Computed values

r²SCAN+SOC gives a (110) film of AgSe (about 10 Å thick) a work function Φ of 6.0 eV.
PBE predicts that the (1 0 0) surface plane of NbWO4 [Cmmm] (14.1 Å thin film) has a work function Φ of 4.7 eV.
r²SCAN gives the (100) surface of Sc2Ni2Sn [P4/mbm] (10.7 Å film) a work function Φ of 3.2 eV.
PBEsol predicts that the (11-20) surface plane of Ni3Ge2 [P-6m2] (5.8 Å thin film) has a work function Φ of 4.8 eV.